r2SCAN+rVV10 run on Al0.56Si0.26Hf0.18O0.688N0.688 glass (remark: a learned potential made the glass; this method failed its lab check; its conductivities tend to be low) finished: harmonic Allen-Feldman heat conductivity at 300 K = 0.991 W/m-K, thermal diffusivity D at T = 300 K = 0.432 mm²/s
r2SCAN+rVV10 run on 90.5Al2O3–9.5SrO glass (mol%) (remark: a learned potential made the glass; this method failed its lab check; its conductivities tend to be low) finished: harmonic Allen-Feldman heat conductivity at 300 K = 1.48 W/m-K, thermal diffusivity D at T = 300 K = 0.596 mm²/s
r2SCAN+rVV10 run on 73.4HfO2–14.6Sc2O3–12Al2O3 glass (mol%) (remark: a learned potential made the glass; this method failed its lab check; its conductivities tend to be low) finished: harmonic Allen-Feldman heat conductivity at 300 K = 0.867 W/m-K, thermal diffusivity D at T = 300 K = 0.343 mm²/s
r2SCAN+rVV10 run on Sb15Se54S31 glass (remark: a learned potential made the glass; this method failed its lab check; its conductivities tend to be low) finished: harmonic Allen-Feldman heat conductivity at 300 K = 0.139 W/m-K, thermal diffusivity D at T = 300 K = 0.104 mm²/s
r2SCAN+rVV10 run on 49.5Nb2O5–33.9Ta2O5–16.5HfO2 glass (mol%) (remark: a learned potential made the glass; this method failed its lab check; its conductivities tend to be low) finished: harmonic Allen-Feldman heat conductivity at 300 K = 0.698 W/m-K, thermal diffusivity D at T = 300 K = 0.328 mm²/s
r2SCAN+rVV10 run on As40Te50Se10 glass (remark: a learned potential made the glass; this method failed its lab check; its conductivities tend to be low) finished: harmonic Allen-Feldman heat conductivity at 300 K = 0.133 W/m-K, thermal diffusivity D at T = 300 K = 0.107 mm²/s
r2SCAN+rVV10 run on amorphous Ge31Si9Te43S17 (remark: a learned potential made the glass; this method failed its lab check; its conductivities tend to be low) finished: harmonic Allen-Feldman heat conductivity at 300 K = 0.139 W/m-K, thermal diffusivity D at T = 300 K = 0.112 mm²/s
r2SCAN+rVV10 run on amorphous As5Te58Se37 (remark: a learned potential made the glass; this method failed its lab check; its conductivities tend to be low) finished: harmonic Allen-Feldman heat conductivity at 300 K = 0.141 W/m-K, thermal diffusivity D at T = 300 K = 0.118 mm²/s
r2SCAN+rVV10 run on Si0.79Al0.21O1.219N0.451 glass (remark: a learned potential made the glass; this method failed its lab check; its conductivities tend to be low) finished: harmonic Allen-Feldman heat conductivity at 300 K = 1.01 W/m-K, thermal diffusivity D at T = 300 K = 0.544 mm²/s
r2SCAN+rVV10 run on amorphous Zn51In33Mg16 oxide (remark: a learned potential made the glass; this method failed its lab check; its conductivities tend to be low) finished: harmonic Allen-Feldman heat conductivity at 300 K = 0.764 W/m-K, thermal diffusivity D at T = 300 K = 0.294 mm²/s
r2SCAN+rVV10 run on amorphous In15Se77Te8 (remark: a learned potential made the glass; this method failed its lab check; its conductivities tend to be low) finished: harmonic Allen-Feldman heat conductivity at 300 K = 0.144 W/m-K, thermal diffusivity D at T = 300 K = 0.109 mm²/s
r2SCAN+rVV10 run on amorphous In81Ge19 oxide (remark: a learned potential made the glass; this method failed its lab check; its conductivities tend to be low) finished: harmonic Allen-Feldman heat conductivity at 300 K = 0.762 W/m-K, thermal diffusivity D at T = 300 K = 0.306 mm²/s